{"compound": "CaCd₂ZnTe₄", "space_group": "R3m", "method": "BEEF-vdW", "E_f [eV/atom]": -0.67}